Simulation summary

1. Ca₂Ni₃AgSb₄ (P4̄m2), Au-on-Ag substitution, 1 of 4 replaced: LDA (remark: doubtful: it includes the strain energy of another functional's geometry) energy of substitution -0.26 eV